{"compound": "Al7BN8", "space_group": "No. 8", "system": "manganese at the aluminum position (Mn(Al)), ordered-alloy cell, site 4b, N coordination number 4, mean interatomic distance to these N atoms 1.90 Å", "method": "DFT-r2SCAN", "local magnetic moment on the Mn atom in charge state +3, within its PAW sphere [μ_B]": 1.19, "local magnetic moment on the Mn atom in charge state +2, within its PAW sphere [μ_B]": 1.88, "local magnetic moment on the Mn atom in charge state +1, within its PAW sphere [μ_B]": 2.75, "local magnetic moment on the Mn atom in charge state 0, within its PAW sphere [μ_B]": 3.57, "local magnetic moment on the Mn atom in charge state -1, within its PAW sphere [μ_B]": 4.23, "local magnetic moment on the Mn atom in charge state -2, within its PAW sphere [μ_B]": 3.93}